Relaxed structures from a DFT study of these cases:
- C on O's site with added H near the interface of amorphous HfO2 on amorphous InGaZnO4
- C on O's site near the interface of amorphous HfO2 on amorphous InGaZnO4

They can include metastable forms and reference structures, such as a clean host or a free molecule. Learned potentials proposed many of the starting structures, and made any amorphous part.

A periodic cell (CGa20HHf40In20O159Zn20, charge +5), relaxed in r2SCAN:
261
Lattice="11 0 0 0 11 0 0 0 26.3517" pbc="T T T"
O 8.825 6.668 0.007
O 6.045 8.346 0.226
O 5.318 10.991 0.411
O 4.388 5.693 0.516
O 3.379 8.111 0.771
In 9.51 2.341 0.919
Ga 1.33 4.132 0.927
Zn 5.339 1.941 1.033
C 9.487 6.545 1.076
O 10.509 7.375 1.198
Zn 6.525 6.978 1.537
O 7.789 9.79 1.606
O 0.927 10.055 1.599
In 9.883 9.886 1.701
O 6.998 5.147 1.834
In 4.848 9.448 1.822
In 1.974 0.914 1.869
O 0.951 2.747 2.122
O 1.578 5.454 2.095
Zn 7.384 0.566 2.207
O 3.788 1.98 2.254
H 7.939 8.537 2.349
O 6.749 2.343 2.36
In 3.508 6.409 2.383
O 9.427 0.872 2.554
O 9.292 3.679 2.709
Ga 8.681 5.488 2.684
Ga 0.509 6.854 2.714
O 8.07 7.613 2.74
O 3.255 10.345 2.817
O 5.199 7.626 2.851
Zn 6.017 3.955 3.119
O 1.909 7.83 3.132
O 5.934 10.665 3.392
Zn 3.093 3.136 3.594
O 4.341 4.701 3.598
Ga 1.677 9.589 3.612
Zn 4.345 0.694 3.76
In 0.142 3.894 3.817
O 10.323 5.998 3.8
O 10.317 9.269 3.768
O 1.242 0.497 3.999
Zn 8.261 2.482 4.009
O 7.751 5.86 4.494
In 10.22 0.345 4.6
In 9.082 7.713 4.687
O 1.906 3.968 4.831
In 5.778 7.223 4.804
O 3.622 6.849 4.939
Ga 6.851 10.338 4.938
O 6.725 3.26 5.011
O 8.179 0.666 5.198
O 3.708 1.748 5.25
O 10.19 2.613 5.167
O 7.26 8.623 5.28
O 2.136 9.451 5.447
In 3.585 4.927 5.704
Ga 7.256 4.78 5.919
In 2.022 0.587 6.108
Zn 5.366 2.145 6.11
Ga 3.014 8.026 6.193
O 5.905 0.131 6.304
O 5.668 5.666 6.298
O 10.988 10.72 6.47
O 9.922 7.558 6.566
O 4.773 8.456 6.736
Ga 10.666 3.063 6.932
Zn 0.417 8.788 6.891
Ga 7.757 1.014 7.102
O 0.07 4.775 7.442
O 8.332 4.893 7.399
O 1.83 7.413 7.427
Ga 4.891 10.13 7.507
O 1.02 1.914 7.591
Ga 9.753 6.1 7.638
O 9.213 2.179 7.742
O 6.481 2.288 7.672
O 3.273 4.503 7.668
O 3.162 10.739 7.714
Zn 5.611 6.981 7.782
O 8.483 10.59 8.006
Zn 1.708 5.61 8.212
In 10.411 0.405 8.445
O 7.27 7.262 8.704
O 0.617 9.559 8.839
In 7.831 3.475 8.948
O 5.805 10.43 9.037
Zn 2.038 2.28 9.177
Ga 4.222 4.533 9.349
O 4.561 6.433 9.295
In 7.611 9.2 9.256
Ga 2.401 10.012 9.285
O 10.317 6.678 9.355
Zn 5.526 1.404 9.461
O 3.961 2.668 9.554
O 3.697 8.909 9.956
O 6.133 4.47 10.069
Ga 10.929 8.356 10.096
O 2.424 5.425 10.159
O 2.174 0.48 10.302
O 7.218 1.949 10.262
O 10.119 0.95 10.406
O 9.038 3.986 10.609
In 6.388 6.6 10.575
Ga 3.201 7.168 10.565
O 9.308 9.066 10.609
Ga 9.667 5.705 10.802
O 1.38 2.768 10.967
O 1.441 7.951 11.08
O 6.533 8.791 11.096
Ga 4.958 9.856 11.082
O 5.105 0.675 11.317
In 8.342 0.655 11.368
Zn 0.662 0.628 11.568
In 3.427 1.834 11.581
O 8.23 6.456 11.646
Zn 6.811 3.357 11.707
Ga 1.742 4.416 11.676
O 0.013 5.209 11.947
O 4.601 6.756 11.908
O 3.561 3.921 12.12
In 9.881 3.253 12.469
In 8.616 8.469 12.561
O 0.318 9.979 12.594
O 4.224 9.394 12.731
O 7.957 2.189 12.896
Ga 4.524 5.217 12.883
Ga 1.089 8.35 12.964
O 8.179 10.537 13.07
O 10.797 1.58 13.225
O 6.272 4.562 13.194
O 2.705 1.033 13.358
O 2.036 6.698 13.441
O 10.426 7.498 13.377
Zn 5.533 8.211 13.382
O 1.233 3.943 13.605
Zn 7.839 5.844 13.725
O 7.241 7.647 13.848
Zn 10.266 10.734 13.959
O 9.4 4.615 14.054
Hf 0.248 5.742 14.132
Zn 3.328 10.318 14.108
Hf 1.458 2.136 14.445
Hf 7.493 1.011 14.63
O 4.287 5.48 14.718
O 1.905 8.865 14.737
O 5.717 2.284 15.039
Hf 3.04 7.111 15.224
O 4.752 8.194 15.246
Hf 5.756 4.257 15.345
O 9.018 10.919 15.463
O 0.718 0.35 15.558
O 6.119 10.87 15.668
O 8.482 2.407 15.766
O 2.911 2.608 15.848
O 7.372 5.305 15.843
O 1.684 5.655 15.836
O 0.155 2.837 15.961
O 10.238 6.045 15.956
O 3.431 10.7 16.051
Hf 9.244 4.298 16.25
Hf 4.555 1.284 16.45
Hf 10.066 1.202 16.615
Hf 5.862 9.084 16.637
Hf 1.415 9.758 16.648
O 7.614 8.269 16.759
O 2.502 7.845 17.117
O 10.901 8.317 17.102
O 5.419 4.252 17.295
Hf 0.667 6.447 17.417
Hf 1.796 3.356 17.459
O 10.918 4.344 17.711
O 5.182 7.387 17.836
O 10.5 10.643 17.89
O 5.895 1.424 17.996
Hf 6.769 6.064 18.007
Hf 9.096 8.886 17.964
O 8.354 4.621 18.086
O 3.534 2.261 18.236
O 9.427 2.055 18.372
O 2.31 10.235 18.353
O 5.178 9.873 18.508
O 2.162 5.143 18.559
O 8.031 10.493 18.593
O 1.109 1.947 18.657
Hf 3.654 8.446 18.91
Hf 5.306 3.163 19.048
O 8.16 7.271 19.006
O 10.618 6.137 19.302
Hf 9.826 3.889 19.368
Hf 2.619 0.863 19.598
O 5.904 5.239 19.618
O 1.753 7.731 19.614
Hf 6.351 0.192 19.683
Hf 9.675 0.479 19.673
O 10.047 8.895 19.986
O 6.933 2.474 20.116
Hf 1.378 5.734 20.329
O 4.623 1.224 20.355
O 4.336 7.548 20.631
O 3.01 9.886 20.582
O 0.469 0.161 20.708
O 4.184 3.754 20.672
O 0.512 3.985 20.731
Hf 9.263 7.035 20.681
O 9.638 2.279 20.878
O 8.822 4.972 20.855
Hf 0.983 9.076 20.889
O 8.166 0.06 21.003
O 2.336 1.945 21.37
Hf 4.675 5.576 21.368
O 5.961 9.919 21.445
Hf 7.615 3.511 21.671
O 0.188 7.072 21.721
Hf 0.446 2.235 21.848
O 2.6 5.87 21.918
O 7.818 7.891 21.858
Hf 4.207 2.271 22.229
O 6.522 5.209 22.186
Hf 4.159 9.217 22.166
Hf 7.717 9.917 22.549
O 2.126 8.652 22.572
O 4.066 0.151 22.86
O 6.263 2.35 22.85
O 4.265 4.253 23.105
O 9.777 9.222 23.105
O 8.712 3.197 23.344
O 5.042 7.589 23.26
Hf 6.923 6.772 23.386
Hf 1.634 6.894 23.374
O 0.786 0.869 23.477
O 0.466 3.412 23.578
O 8.697 0.465 23.766
O 8.759 6.076 23.859
O 3.411 2.145 24.238
O 6.313 0.022 24.376
O 7.6 8.556 24.384
Hf 10.433 10.725 24.41
Hf 7.439 1.985 24.546
Hf 9.896 4.456 24.488
O 0.096 6.222 24.527
O 3.025 6.21 24.662
Hf 9.72 7.825 24.664
Hf 4.256 0.254 24.85
O 0.6 8.834 24.831
O 3.757 9.299 24.816
Hf 1.384 2.159 25.012
O 5.955 5.787 24.977
Hf 4.172 4.296 25.072
Hf 4.497 7.351 25.487
O 5.689 2.962 25.703
O 8.424 3.563 25.767
O 10.827 1.125 25.929
O 9.384 9.56 25.91
Hf 7.259 9.975 25.943
O 2.467 0.51 26.068
O 2.551 3.564 26.082
O 10.928 3.757 26.154
O 7.902 1.001 26.347
Zn 6.871 4.612 26.334
In 1.988 9.354 26.254

A periodic cell (CGa20HHf40In20O159Zn20, charge +5), relaxed in r2SCAN:
261
Lattice="11 0 0 0 11 0 0 0 26.3517" pbc="T T T"
O 7.874 0.959 0.024
O 6.029 8.309 0.207
C 9.869 6.983 0.397
O 5.303 10.973 0.422
O 4.418 5.82 0.668
O 9.56 5.829 0.786
O 3.324 8.17 0.81
In 9.516 2.312 0.941
Ga 1.344 4.136 0.933
Zn 5.331 1.918 1.043
O 10.579 7.733 1.23
Zn 6.282 6.817 1.484
O 7.797 9.7 1.61
O 0.932 10.121 1.639
In 9.883 9.894 1.682
O 6.986 5.074 1.812
In 4.842 9.45 1.843
In 1.988 0.936 1.892
O 1.536 5.525 2.023
Zn 7.38 0.515 2.179
O 0.963 2.777 2.155
H 8.008 8.293 2.172
O 3.791 1.991 2.281
O 6.73 2.302 2.387
In 3.436 6.462 2.509
O 9.402 0.87 2.56
O 8.117 7.413 2.646
O 9.25 3.687 2.715
Ga 8.584 5.493 2.724
Ga 0.433 6.875 2.659
O 5.192 7.649 2.887
O 3.257 10.348 2.862
Zn 5.962 3.904 3.121
O 1.823 7.821 3.209
O 5.931 10.679 3.381
Zn 3.051 3.141 3.612
O 4.32 4.691 3.63
Ga 1.659 9.606 3.62
O 10.244 5.991 3.721
Zn 4.346 0.705 3.786
In 0.091 3.906 3.82
O 10.267 9.297 3.782
O 1.228 0.514 4.024
Zn 8.214 2.465 3.989
O 7.694 5.861 4.535
In 10.202 0.349 4.61
In 9.065 7.723 4.652
O 1.863 4.022 4.817
In 5.773 7.205 4.828
O 3.606 6.837 4.932
Ga 6.842 10.344 4.926
O 6.696 3.249 5.024
O 8.162 0.672 5.205
O 10.171 2.612 5.175
O 7.254 8.625 5.23
O 3.682 1.768 5.264
O 2.113 9.453 5.461
In 3.562 4.915 5.725
Ga 7.215 4.76 5.946
In 2.003 0.585 6.119
Zn 5.345 2.138 6.124
Ga 2.992 8.021 6.182
O 5.879 0.121 6.291
O 5.63 5.651 6.33
O 9.909 7.541 6.536
O 10.967 10.719 6.481
O 4.758 8.443 6.726
Ga 10.65 3.06 6.936
Zn 0.396 8.781 6.879
Ga 7.751 1.013 7.103
O 0.047 4.773 7.447
O 8.308 4.886 7.412
O 1.815 7.402 7.419
Ga 4.877 10.12 7.499
O 1.007 1.915 7.597
Ga 9.73 6.099 7.63
O 6.468 2.274 7.681
O 3.242 4.49 7.686
O 3.152 10.735 7.717
O 9.2 2.175 7.752
Zn 5.587 6.981 7.797
O 8.469 10.585 8.008
Zn 1.683 5.608 8.221
In 10.398 0.399 8.451
O 7.255 7.261 8.704
O 0.606 9.55 8.836
In 7.822 3.466 8.959
O 5.791 10.417 9.03
Zn 2.031 2.278 9.177
O 4.548 6.423 9.307
O 10.303 6.676 9.349
In 7.598 9.198 9.26
Ga 2.389 10.004 9.284
Ga 4.207 4.526 9.36
Zn 5.52 1.392 9.46
O 3.955 2.659 9.555
O 3.685 8.899 9.955
O 6.125 4.463 10.078
Ga 10.918 8.351 10.094
O 2.41 5.423 10.167
O 2.165 0.473 10.302
O 7.208 1.94 10.272
O 10.11 0.948 10.412
O 9.03 3.981 10.616
In 6.384 6.592 10.579
Ga 3.19 7.162 10.575
O 9.299 9.066 10.612
Ga 9.662 5.699 10.8
O 1.377 2.762 10.97
O 1.429 7.948 11.08
O 6.523 8.786 11.099
Ga 4.946 9.847 11.079
O 5.097 0.664 11.314
In 8.336 0.647 11.377
Zn 0.656 0.627 11.569
In 3.422 1.827 11.577
O 8.228 6.454 11.646
Zn 6.805 3.35 11.714
Ga 1.738 4.41 11.681
O 0.006 5.203 11.948
O 4.598 6.751 11.914
O 3.565 3.916 12.112
In 9.876 3.25 12.473
In 8.617 8.466 12.566
O 0.312 9.979 12.596
O 4.213 9.383 12.727
O 7.955 2.185 12.905
Ga 4.524 5.208 12.885
Ga 1.086 8.351 12.964
O 8.181 10.533 13.082
O 10.8 1.582 13.23
O 6.274 4.558 13.2
O 2.709 1.032 13.359
O 2.034 6.698 13.437
O 10.425 7.497 13.381
Zn 5.532 8.205 13.372
O 1.241 3.945 13.604
Zn 7.841 5.842 13.726
O 7.239 7.643 13.848
Zn 10.271 10.735 13.967
O 9.402 4.613 14.06
Hf 0.249 5.741 14.131
Zn 3.331 10.317 14.106
Hf 1.464 2.137 14.445
Hf 7.502 1.011 14.642
O 4.287 5.474 14.721
O 1.907 8.866 14.734
O 5.726 2.285 15.05
Hf 3.043 7.112 15.217
O 4.757 8.191 15.24
Hf 5.761 4.257 15.349
O 9.028 10.919 15.476
O 0.726 0.354 15.559
O 6.125 10.868 15.669
O 8.491 2.407 15.778
O 2.921 2.606 15.848
O 7.377 5.306 15.85
O 1.688 5.656 15.83
O 0.163 2.842 15.957
O 10.244 6.045 15.958
O 3.438 10.697 16.048
Hf 9.253 4.299 16.257
Hf 4.561 1.281 16.455
Hf 10.08 1.207 16.623
Hf 5.868 9.079 16.629
Hf 1.425 9.76 16.647
O 7.623 8.271 16.748
O 2.513 7.845 17.11
O 10.911 8.32 17.094
O 5.431 4.26 17.303
Hf 0.678 6.45 17.411
Hf 1.808 3.356 17.458
O 10.928 4.338 17.714
O 5.191 7.383 17.832
Hf 9.106 8.899 17.948
O 10.515 10.646 17.89
O 5.91 1.421 17.998
Hf 6.776 6.065 18.002
O 8.367 4.628 18.096
O 3.549 2.259 18.239
O 9.444 2.058 18.386
O 2.326 10.231 18.352
O 5.193 9.868 18.503
O 1.122 1.936 18.638
O 2.176 5.148 18.551
O 8.045 10.503 18.579
Hf 3.664 8.445 18.908
Hf 5.327 3.16 19.048
O 8.155 7.29 19.003
O 10.629 6.134 19.29
Hf 9.837 3.89 19.376
Hf 2.625 0.858 19.599
O 5.928 5.241 19.627
O 1.764 7.735 19.602
Hf 6.365 0.184 19.677
Hf 9.691 0.478 19.68
O 10.048 8.91 19.969
O 6.95 2.481 20.121
Hf 1.393 5.742 20.319
O 4.64 1.209 20.357
O 4.353 7.54 20.632
O 3.032 9.881 20.578
O 0.493 0.162 20.696
O 4.205 3.748 20.665
O 0.531 3.988 20.717
Hf 9.28 7.04 20.65
O 9.648 2.283 20.902
O 8.843 4.98 20.88
Hf 0.989 9.079 20.885
O 8.168 0.06 20.989
O 2.349 1.948 21.366
Hf 4.698 5.571 21.357
O 5.996 9.871 21.448
Hf 7.631 3.509 21.686
O 0.208 7.099 21.685
Hf 0.462 2.254 21.865
O 2.617 5.872 21.91
O 7.905 7.799 21.959
Hf 4.22 2.252 22.223
O 6.54 5.214 22.216
Hf 4.175 9.212 22.165
Hf 7.756 9.914 22.549
O 2.141 8.652 22.561
O 4.082 0.143 22.86
O 6.275 2.349 22.853
O 9.81 9.304 23.025
O 4.259 4.241 23.083
O 5.027 7.573 23.298
O 8.701 3.245 23.381
Hf 1.649 6.894 23.356
O 0.807 0.881 23.482
Hf 6.878 6.749 23.462
O 0.462 3.414 23.581
O 8.694 0.494 23.743
O 3.424 2.152 24.236
O 8.569 6.055 24.344
O 0.016 6.204 24.325
O 6.308 0.022 24.392
O 7.602 8.579 24.368
Hf 10.434 10.73 24.388
Hf 7.437 1.952 24.559
Hf 9.883 4.442 24.57
Hf 9.68 7.833 24.597
O 2.98 6.175 24.71
O 0.594 8.82 24.813
O 3.726 9.301 24.828
Hf 4.248 0.247 24.859
Hf 1.375 2.166 25.029
Hf 4.172 4.27 25.031
O 5.85 5.723 25.015
Hf 4.417 7.362 25.545
O 5.676 2.936 25.711
O 8.429 3.468 25.812
O 10.828 1.098 25.939
O 9.363 9.608 25.853
Hf 7.247 9.949 25.958
O 2.473 0.529 26.081
O 2.586 3.559 26.111
O 10.996 3.66 26.122
Zn 6.881 4.536 26.314
In 1.932 9.39 26.267

A periodic cell (CGa20HHf40In20O159Zn20, charge +5), relaxed in r2SCAN:
261
Lattice="11 0 0 0 11 0 0 0 26.3517" pbc="T T T"
O 7.841 0.913 0.085
O 6.041 8.313 0.225
C 9.986 6.951 0.372
O 5.274 10.959 0.437
O 4.3 5.684 0.558
O 9.727 5.779 0.738
O 3.343 8.113 0.822
Ga 1.342 4.103 0.94
In 9.582 2.319 0.981
Zn 5.299 1.918 1.057
O 10.731 7.693 1.183
Zn 6.601 7.013 1.574
O 0.957 10.097 1.638
O 7.787 9.688 1.676
In 9.919 9.821 1.676
O 6.992 5.144 1.802
In 4.796 9.435 1.848
In 1.963 0.926 1.898
O 0.819 2.716 2.096
O 1.576 5.425 2.103
H 7.824 8.778 2.143
Zn 7.389 0.587 2.176
O 3.745 1.991 2.28
O 6.68 2.342 2.405
In 3.494 6.415 2.444
O 9.4 0.815 2.535
O 8.317 7.422 2.548
O 9.226 3.698 2.743
Ga 0.485 6.824 2.666
Ga 8.607 5.52 2.755
O 5.237 7.622 2.861
O 3.246 10.332 2.892
Zn 5.99 3.978 3.114
O 1.871 7.793 3.19
O 5.942 10.696 3.351
O 4.329 4.708 3.637
Ga 1.628 9.574 3.622
Zn 3.107 3.127 3.663
Zn 4.343 0.694 3.78
In 0.115 3.899 3.814
O 10.3 5.965 3.754
O 10.341 9.302 3.776
O 1.233 0.523 4.022
Zn 8.207 2.511 4.034
O 7.684 5.891 4.541
In 10.204 0.368 4.591
In 9.082 7.728 4.601
O 1.88 3.976 4.839
In 5.761 7.229 4.841
O 3.614 6.859 4.942
Ga 6.844 10.373 4.908
O 6.689 3.285 5.042
O 8.162 0.701 5.192
O 10.174 2.621 5.171
O 7.266 8.65 5.153
O 3.699 1.756 5.264
O 2.073 9.442 5.47
In 3.55 4.945 5.735
Ga 7.211 4.796 5.962
In 1.995 0.592 6.11
Zn 5.352 2.159 6.126
Ga 2.991 8.034 6.193
O 5.892 0.136 6.285
O 5.623 5.674 6.345
O 9.905 7.556 6.507
O 10.954 10.742 6.47
O 4.765 8.468 6.718
Ga 10.658 3.071 6.932
Zn 0.392 8.795 6.857
Ga 7.754 1.027 7.101
O 0.055 4.785 7.435
O 8.315 4.907 7.417
O 1.818 7.41 7.429
Ga 4.882 10.145 7.495
O 1.01 1.923 7.596
Ga 9.742 6.118 7.609
O 9.202 2.191 7.747
O 6.471 2.284 7.686
O 3.241 4.497 7.691
O 3.15 10.741 7.704
Zn 5.579 7.006 7.805
O 8.469 10.598 8.002
Zn 1.683 5.618 8.232
In 10.4 0.411 8.445
O 7.25 7.282 8.702
O 0.607 9.562 8.822
In 7.827 3.48 8.959
O 5.791 10.436 9.028
Zn 2.036 2.29 9.174
O 4.546 6.435 9.311
O 10.306 6.688 9.336
In 7.599 9.216 9.262
Ga 2.39 10.014 9.276
Ga 4.211 4.538 9.362
Zn 5.526 1.407 9.464
O 3.959 2.671 9.557
O 3.688 8.912 9.951
O 6.129 4.477 10.078
Ga 10.92 8.362 10.081
O 2.413 5.434 10.172
O 2.168 0.483 10.295
O 7.214 1.955 10.275
O 10.113 0.957 10.406
O 9.036 3.991 10.615
In 6.388 6.606 10.578
Ga 3.191 7.175 10.576
O 9.303 9.076 10.607
Ga 9.667 5.711 10.79
O 1.381 2.773 10.969
O 1.429 7.962 11.072
O 6.523 8.801 11.098
Ga 4.945 9.86 11.078
O 5.1 0.676 11.316
In 8.343 0.661 11.379
Zn 0.659 0.638 11.564
In 3.423 1.837 11.576
O 8.233 6.465 11.639
Zn 6.811 3.363 11.715
Ga 1.74 4.421 11.684
O 0.008 5.217 11.945
O 4.602 6.761 11.915
O 3.567 3.925 12.117
In 9.882 3.264 12.473
In 8.622 8.477 12.563
O 0.315 9.991 12.592
O 4.211 9.392 12.725
O 7.961 2.197 12.907
Ga 4.529 5.217 12.886
Ga 1.088 8.363 12.957
O 8.184 10.543 13.08
O 10.804 1.592 13.226
O 6.277 4.566 13.204
O 2.71 1.04 13.357
O 2.036 6.708 13.427
O 10.427 7.511 13.381
Zn 5.534 8.216 13.368
O 1.236 3.954 13.603
Zn 7.842 5.849 13.724
O 7.241 7.649 13.84
Zn 10.275 10.745 13.965
O 9.402 4.625 14.059
Hf 0.248 5.755 14.129
Zn 3.333 10.328 14.105
Hf 1.466 2.146 14.444
Hf 7.505 1.021 14.642
O 4.288 5.482 14.721
O 1.91 8.877 14.729
O 5.728 2.294 15.053
Hf 3.047 7.124 15.208
O 4.762 8.2 15.235
Hf 5.759 4.265 15.356
O 9.032 10.931 15.472
O 0.729 0.361 15.558
O 6.126 10.879 15.669
O 8.493 2.416 15.782
O 1.687 5.672 15.818
O 2.923 2.612 15.851
O 7.375 5.311 15.856
O 0.166 2.845 15.956
O 10.243 6.053 15.959
O 3.439 10.707 16.048
Hf 9.252 4.309 16.257
Hf 4.565 1.287 16.459
Hf 10.083 1.214 16.624
Hf 5.876 9.085 16.625
Hf 1.431 9.767 16.645
O 7.641 8.31 16.724
O 2.523 7.851 17.103
O 10.92 8.325 17.093
O 5.433 4.253 17.312
Hf 0.684 6.455 17.406
Hf 1.807 3.352 17.462
O 10.928 4.337 17.712
O 5.205 7.384 17.827
Hf 9.11 8.906 17.94
O 10.515 10.648 17.886
O 5.911 1.422 18.006
Hf 6.764 6.046 18.02
O 8.366 4.624 18.1
O 3.549 2.259 18.247
O 9.445 2.056 18.392
O 2.326 10.232 18.352
O 2.18 5.147 18.541
O 5.199 9.867 18.503
O 1.123 1.932 18.641
O 8.049 10.506 18.589
Hf 3.672 8.441 18.903
O 8.153 7.292 18.99
Hf 5.322 3.154 19.064
O 10.628 6.13 19.281
Hf 9.836 3.888 19.376
Hf 2.627 0.855 19.607
O 5.919 5.232 19.641
O 1.768 7.729 19.584
Hf 6.366 0.183 19.682
Hf 9.695 0.475 19.681
O 10.046 8.913 19.968
O 6.947 2.471 20.135
Hf 1.395 5.738 20.309
O 4.641 1.206 20.366
Hf 9.283 7.033 20.636
O 4.35 7.528 20.628
O 3.043 9.87 20.57
O 0.501 0.159 20.687
O 4.205 3.74 20.689
O 0.535 3.983 20.706
O 9.642 2.284 20.914
O 8.844 4.973 20.886
Hf 0.994 9.074 20.869
O 8.177 0.063 21
O 2.352 1.939 21.378
Hf 4.691 5.559 21.387
O 6.004 9.857 21.448
Hf 7.645 3.486 21.701
O 0.213 7.104 21.657
Hf 0.464 2.254 21.865
O 2.612 5.864 21.904
O 7.922 7.781 21.965
Hf 4.221 2.251 22.247
O 6.548 5.191 22.224
Hf 4.18 9.194 22.155
Hf 7.77 9.896 22.541
O 2.137 8.655 22.555
O 4.076 0.117 22.866
O 6.283 2.335 22.876
O 9.803 9.295 23.041
O 4.261 4.237 23.117
Hf 1.64 6.895 23.34
O 5.025 7.541 23.281
O 8.693 3.233 23.417
O 0.772 0.865 23.477
Hf 6.877 6.73 23.457
O 0.456 3.406 23.573
O 8.658 0.457 23.801
O 3.405 2.125 24.238
O 10.989 6.204 24.274
O 6.273 0.025 24.417
O 8.544 6.051 24.398
O 7.577 8.584 24.359
Hf 10.429 10.714 24.413
Hf 7.422 1.952 24.598
Hf 9.876 4.44 24.591
Hf 9.659 7.82 24.606
O 2.962 6.19 24.682
O 0.572 8.831 24.826
Hf 4.212 0.22 24.866
O 3.723 9.263 24.851
Hf 1.363 2.15 25.021
O 5.864 5.729 25.024
Hf 4.159 4.266 25.089
Hf 4.433 7.307 25.553
O 5.677 2.932 25.727
O 10.813 1.083 25.945
O 8.434 3.442 25.858
O 9.323 9.578 25.897
Hf 7.208 9.958 25.925
O 2.448 0.497 26.078
O 2.584 3.494 26.138
O 0.025 3.645 26.087
Zn 6.883 4.549 26.335
In 1.94 9.339 26.273
